Computed values

Q: What does r²SCAN give for Na2HgSiSSe3 (space group Cm)?
A: The electron band mass is 0.20 m₀.